Simulation summary

rhombohedral Sn₃GeO₄(112̄0) (R3) by r2SCAN+rVV10 => surface energy 0.67 J m-2